Computed values

With r2SCAN meta-GGA, we obtain for a Zn atom (bonded to 4 O; 2.86 Å from the defect) at an O vacancy holding two H (charge +2; as one H on metal and a hydroxyl; the missing O was bonded to 2 Ga and 1 Zn; nearest metals Ga at 1.9 Å, Ga at 2.0 Å, Zn at 2.9 Å, Ga at 3.3 Å and Ga at 3.3 Å) in amorphous 1:3:2 indium-gallium-zinc oxide (remark: such values missed their lab check; a learned potential made the glass) a ⁶⁷Zn C_Q of 34.0 MHz and an electric field gradient asymmetry parameter of 0.63.

Calculations on a Zn atom (bonded to 4 O; 3.42 Å from the defect) at an O vacancy (charge 0; the missing O was bonded to 3 In and 1 Ga; nearest metals In at 1.6 Å, In at 2.2 Å, In at 2.5 Å, Ga at 2.6 Å and Zn at 3.4 Å) in low-density amorphous InGaZnO4 (4.75 g/cm³) with HSE06 on r2SCAN geometries (remark: such values missed their lab check; a learned potential made the glass; the sign means little, as η is near 1) yield a ⁶⁷Zn C_Q of 15.3 MHz.

With HSE06 on r2SCAN geometries, we obtain for a Zn atom (bonded to 4 O and 1 H; to 4 O without the defect; 2.14 Å from the defect) at an O vacancy holding one H (charge -1; as H on metal; the missing O was bonded to 1 In and 3 Zn; nearest metals Zn at 1.5 Å, Zn at 1.8 Å, In at 2.0 Å, Zn at 2.5 Å and Zn at 3.1 Å) in non-crystalline In-Zn oxide of metal composition In:Zn = 1:3 (remark: such values missed their lab check; a learned potential made the glass; it may ionize in a larger cell; metals trap two of the electrons, and in HSE06 such forms are almost never as stable as charge +1) a ⁶⁷Zn C_Q of 24.2 MHz.

Calculations on a Zn atom (bonded to 4 O at 1.92 to 2.05 Å) (the lower in coupling of 2 such) in amorphous Ga-Zn oxide (Ga:Zn = 1:2) (defect-free, quenched sample 2) with r2SCAN with semicore states (remark: such values missed their lab check; a learned potential made the glass) yield a ⁶⁷Zn C_Q of -21.1 MHz.

Calculations on a Zn atom (bonded to 4 O; 3.79 Å from the defect) at an O vacancy (charge 0; the missing O was bonded to 1 Ga and 2 Zn; nearest metals Ga at 1.6 Å, Zn at 1.6 Å, Zn at 2.8 Å, Zn at 3.0 Å and Zn at 3.3 Å) in amorphous 2:1:1 indium-gallium-zinc oxide with HSE06 on r2SCAN geometries (remark: such values missed their lab check; a learned potential made the glass) yield a ⁶⁷Zn C_Q of 20.8 MHz.

Calculations on a Zn atom (bonded to 4 O at 1.92 to 2.08 Å) in amorphous 1:1:4 indium-gallium-zinc oxide (quenched sample no. 2, free of defects) with r2SCAN with semicore states (remark: such values missed their lab check; a learned potential made the glass) yield a ⁶⁷Zn C_Q of 31.2 MHz.

With LAK on r2SCAN geometries, we obtain for a Zn atom (bonded to 3 O; 2.76 Å from the defect) at an O vacancy holding two H (charge +2; as one H on metal and a hydroxyl; the missing O was bonded to 1 In and 3 Zn; nearest metals Zn at 1.8 Å, In at 2.0 Å, Zn at 2.4 Å, Zn at 2.4 Å and In at 3.6 Å) in amorphous 5:1:6 indium-gallium-zinc oxide (remark: such values missed their lab check; a learned potential made the glass; includes a lasting rearrangement of the glass) a ⁶⁷Zn C_Q of 54.3 MHz.

With LAK on r2SCAN geometries, we obtain for a Zn atom (bonded to 4 O; 3.48 Å from the defect) at an O vacancy holding one H (charge -1; as H on metal; the missing O was bonded to 2 In and 1 Zn; nearest metals In at 1.6 Å, In at 1.8 Å, Zn at 2.3 Å, In at 3.2 Å and In at 3.3 Å) in amorphous In-Zn oxide (In:Zn = 1:1) (remark: such values missed their lab check; a learned potential made the glass; the structure isn't a minimum in HSE06; it may ionize in a larger cell; metals trap two of the electrons, and in HSE06 such forms are almost never as stable as charge +1) a ⁶⁷Zn C_Q of -23.2 MHz.

Calculations on a Zn atom (bonded to 4 O; 3.51 Å from the defect) at an O vacancy (charge +2; the missing O was bonded to 2 Ga and 1 Zn; nearest metals Ga at 1.8 Å, Zn at 2.0 Å, Ga at 2.7 Å, Zn at 3.0 Å and Zn at 3.5 Å) in amorphous 1:3:6 indium-gallium-zinc oxide with LAK on r2SCAN geometries (remark: such values missed their lab check; a learned potential made the glass; includes a lasting rearrangement of the glass) yield a ⁶⁷Zn C_Q of 28.8 MHz.

Calculations on a Zn atom (bonded to 4 O; to 5 O without the defect; 2.41 Å from the defect) at interstitial H (charge +1; as a hydroxyl; nearest metals Zn at 2.4 Å, Zn at 2.5 Å, Zn at 2.6 Å, Zn at 2.6 Å and Zn at 2.7 Å) in non-crystalline In-Zn oxide of metal composition In:Zn = 1:5 with HSE06 on r2SCAN geometries (remark: such values missed their lab check; a learned potential made the glass; includes a lasting rearrangement of the glass) yield a ⁶⁷Zn C_Q of 18.9 MHz.

With LAK on r2SCAN geometries, we obtain for a Zn atom (bonded to 5 O; 3.92 Å from the defect) at an O vacancy holding one H (charge +1; as H on metal; the missing O was bonded to 2 In and 2 Zn; nearest metals In at 1.9 Å, Zn at 2.5 Å, In at 2.6 Å, Zn at 3.0 Å and Zn at 3.4 Å) in amorphous In-Ga-Zn oxide (In:Ga:Zn = 1:1:2) (remark: such values missed their lab check; a learned potential made the glass) a ⁶⁷Zn C_Q of -16.2 MHz.

With HSE06 on r2SCAN geometries, we obtain for a Zn atom (bonded to 4 O; 3.24 Å from the defect) at interstitial H (charge -1; as H on metal; nearest metals Zn at 1.6 Å, Zn at 1.7 Å, Zn at 3.2 Å, Zn at 3.2 Å and Zn at 3.2 Å) in non-crystalline Ga-Zn oxide of metal composition Ga:Zn = 1:5 (remark: such values missed their lab check; a learned potential made the glass; usually not the lowest form at this charge) a ⁶⁷Zn C_Q of -25.8 MHz.

With HSE06 on r2SCAN geometries, we obtain for a Zn atom (bonded to 4 O; 3.47 Å from the defect) at interstitial H (charge -1; as a hydroxyl; nearest metals Zn at 2.5 Å, Zn at 2.5 Å, Zn at 2.7 Å, In at 2.9 Å and Zn at 3.1 Å) in non-crystalline In-Zn oxide of metal composition In:Zn = 1:2 (remark: such values missed their lab check; a learned potential made the glass; it may ionize in a larger cell; metals trap two of the electrons, and in HSE06 such forms are almost never as stable as charge +1; includes a lasting rearrangement of the glass) a ⁶⁷Zn C_Q of -12.1 MHz.

With r2SCAN with semicore states, we obtain for a Zn atom (bonded to 3 O at 1.88 to 1.99 Å) in non-crystalline Ga-Zn oxide of metal composition Ga:Zn = 1:1 (quenched sample no. 2, free of defects) (remark: such values missed their lab check; a learned potential made the glass) a ⁶⁷Zn C_Q of 46.5 MHz.